Calculated properties

monoclinic ZrSnSe4 (C2/m), neutral Sn on the Zr site, 36 atoms per supercell; PBE+D3(BJ); mean outward relaxation of the nearest neighbours around the defect: 0.028 Å; maximum host-atom displacement: 0.114 Å